the CH$_2$CHCCH adsorbate on Ir(100) was studied in detailed balance with unit sticking on r2SCAN+rVV10//rev-vdW-DF2 (remark: the same calculation in rev-vdW-DF2 missed its lab check on binding energies), where its desorption rate constant at 200 °C, log10(k/s⁻¹) equals -33.4, its desorption rate constant at 300 °C, log10(k/s⁻¹) equals -24.2 and its desorption rate constant at 400 °C, log10(k/s⁻¹) equals -17.7.
ring-closed CH(SiCl$_3$)CHCHCHCH adsorbed on the silicon-terminated (110) face of Mo$_5$Si$_3$ was studied in detailed balance with unit sticking on optB88-vdW//rev-vdW-DF2 (remark: the same calculation in rev-vdW-DF2 missed its lab check on binding energies), where its desorption rate constant at 200 °C, log10(k/s⁻¹) equals 2.1, its desorption rate constant at 300 °C, log10(k/s⁻¹) equals 5.1 and its desorption rate constant at 400 °C, log10(k/s⁻¹) equals 7.2.
Within detailed balance with unit sticking on rev-vdW-DF2, CH$_3$CH(CH$_3$)CH$_3$ on Al/Cu-terminated η2-CuAl(001) (axis setting b < c < a) (remark: this method missed its lab check on binding energies) is found to have a desorption rate constant at 200 °C, log10(k/s⁻¹) of 11.4, a desorption rate constant at 300 °C, log10(k/s⁻¹) of 12.0 and a desorption rate constant at 400 °C, log10(k/s⁻¹) of 12.3.
Ni(CH$_2$CHCH$_2$)$_2$ on Al-terminated Ni$_2$Al$_3$(10-11) was studied in detailed balance with unit sticking on rev-vdW-DF2 (remark: this method missed its lab check on binding energies; some starts fell apart, so it may be short-lived), where its desorption rate constant at 200 °C, log10(k/s⁻¹) equals -18.1, its desorption rate constant at 300 °C, log10(k/s⁻¹) equals -12.0 and its desorption rate constant at 400 °C, log10(k/s⁻¹) equals -7.8.
Within detailed balance with unit sticking on r2SCAN+rVV10//rev-vdW-DF2, Al(acac)(CH$_3$)$_2$ adsorbed on Al/Ru-terminated RuAl(110) (acac: acetylacetonate) (remark: the same calculation in rev-vdW-DF2 missed its lab check on binding energies; the slab's lower magnetic state isn't used) is found to have a desorption rate constant at 200 °C, log10(k/s⁻¹) of -7.8, a desorption rate constant at 300 °C, log10(k/s⁻¹) of -2.8 and a desorption rate constant at 400 °C, log10(k/s⁻¹) of 0.6.
CH2F2 adsorbed on Rh(100) was studied in detailed balance with unit sticking on rev-vdW-DF2 (remark: this method missed its lab check on binding energies), where its desorption rate constant at 200 °C, log10(k/s⁻¹) equals 12.9, its desorption rate constant at 300 °C, log10(k/s⁻¹) equals 13.1 and its desorption rate constant at 400 °C, log10(k/s⁻¹) equals 13.2.
ring-closed CH$_2$CH$_2$CH$_2$CHCH adsorbed on the aluminum-terminated (100) face of NiAl was studied in detailed balance with unit sticking on rev-vdW-DF2 (remark: this method missed its lab check on binding energies), where its desorption rate constant at 200 °C, log10(k/s⁻¹) equals -1.3, its desorption rate constant at 300 °C, log10(k/s⁻¹) equals 2.1 and its desorption rate constant at 400 °C, log10(k/s⁻¹) equals 4.4.
SiFI3 adsorbed on Si-terminated HfSi(210) (axes b < c < a) was studied in detailed balance with unit sticking on optB88-vdW//rev-vdW-DF2 (remark: the same calculation in rev-vdW-DF2 missed its lab check on binding energies; an adsorbate has partly split; some starts fell apart, so it may be short-lived), where its desorption rate constant at 200 °C, log10(k/s⁻¹) equals -13.6, its desorption rate constant at 300 °C, log10(k/s⁻¹) equals -8.4 and its desorption rate constant at 400 °C, log10(k/s⁻¹) equals -4.8.
Within detailed balance with unit sticking on optB88-vdW//rev-vdW-DF2, AlH2(MeCp) adsorbed on Al-terminated D023-ZrAl3(110) (remark: the same calculation in rev-vdW-DF2 missed its lab check on binding energies) is found to have a desorption rate constant at 200 °C, log10(k/s⁻¹) of -7.9, a desorption rate constant at 300 °C, log10(k/s⁻¹) of -3.3 and a desorption rate constant at 400 °C, log10(k/s⁻¹) of -0.1.
Within detailed balance with unit sticking on RPBE//rev-vdW-DF2, MoO2(acac)2 adsorbed on Mo(321) (acac: acetylacetonate) (remark: the same calculation in rev-vdW-DF2 missed its lab check on binding energies; some starts fell apart, so it may be short-lived) is found to have a desorption rate constant at 200 °C, log10(k/s⁻¹) of -16.8, a desorption rate constant at 300 °C, log10(k/s⁻¹) of -10.0 and a desorption rate constant at 400 °C, log10(k/s⁻¹) of -5.3.
Within detailed balance with unit sticking on r2SCAN+rVV10//rev-vdW-DF2, Al(C$_2$H$_5$)$_3$ on the θ-CuAl$_2$(101) surface terminated by Al and Cu (remark: the same calculation in rev-vdW-DF2 missed its lab check on binding energies; some starts fell apart, so it may be short-lived) is found to have a desorption rate constant at 200 °C, log10(k/s⁻¹) of 3.8, a desorption rate constant at 300 °C, log10(k/s⁻¹) of 6.2 and a desorption rate constant at 400 °C, log10(k/s⁻¹) of 7.9.